First-principles data

We ran r2SCAN+SOC on neutral bismuth on the arsenic site (Bi$_{\mathrm{As}}$) in Y$_3$As$_2$Bi [No. 164] (simulation box of 24 atoms) and found that its mean density of states in a window of roughly ±0.4 eV centred on E$_F$ is 0.174 states/eV per atom.
We ran HSE on a freestanding sheet of HMnCl$_3$ [No. 2] (1-layer slab) (remark: not the ground state) and found that its theoretical energy band gap is 4.63 eV.
When LaAu$_3$As$_2$ [No. 2] is calculated with GGA-PBEsol, the unit-cell parameter a is 4.412 Å, the b is 7.789 Å and the unit-cell parameter c is 8.332 Å.
We ran r²SCAN on a slab model of the (110) surface of WIr$_2$Al (approximately 10 Å thick, with Cu on the outermost Al sites) and found that its work function φ is 5.01 eV.
When Pd$_3$Pt$_3$NiSn [No. 38] is calculated with r²SCAN (remark: doubtful: the average over energy may be far from the value at the Fermi level itself, and can even change the other way), the mean density of states in a window of roughly ±0.4 eV centred on E$_F$ is 1.219 states/eV per atom.
We ran r²SCAN on magnesium substituting for indium (Mg$_{\mathrm{In}}$) (site 1 of 2) in CaIn$_6$Sn [No. 123] (substituted fraction x = 1/24) and found that its unit-cell parameter c is 4.378 Å, its average of the 12 shortest interatomic distances from the doping site is 3.310 Å and its volumetric strain based on volume per atom is -0.514 %.
We ran HSE06+D3(BJ) on bismuth substituting for tin (Bi$_{\mathrm{Sn}}$) (site 5 of 5) in CdSn$_7$O$_8$ [No. 38] (x_Bi = 14.3%) and found that its theoretical ε(lowest unoccupied) − ε(highest occupied) is 0.000 eV.
We ran SOGGA on WVS₂Se₂ [Pm] and found that its mean density of states in a window of roughly ±0.4 eV centred on E$_F$ is 0.321 states/eV per atom, its spin polarisation in the vicinity of the Fermi level is -16.48 % and its largest atomic spin magnetic moment is 0.708 μ_B.
When a neutral antimony vacancy defect (Vac$_{\mathrm{Sb}}$) (site 1 of 6) in In$_5$Ga$_2$AsSb$_6$ [No. 8] (simulation box of 42 atoms) is calculated with GAM, the theoretical ε(lowest unoccupied) − ε(highest occupied) is 0.000 eV.
When Ag$_4$Hg$_2$Sn$_2$S$_5$ClSe$_2$ [No. 8] (far configuration) is calculated with GGA-PBEsol, the theoretical width of the largest electronic gap close to E$_F$ is 0.366 eV and the theoretical ε(lowest unoccupied) − ε(highest occupied) is 0.366 eV.
When Mg$_3$WO$_6$ [No. 14] is calculated with HSE, the theoretical energy band gap is 4.74 eV.
When Cr substituting for Mo in V2WMoTe8 [P3m1] (1 in 4) is calculated with TM (remark: doubtful: the moment doesn't fit the electron count, so bands are partly filled on this k-mesh), the theoretical ε(lowest unoccupied) − ε(highest occupied) is 0.000 eV.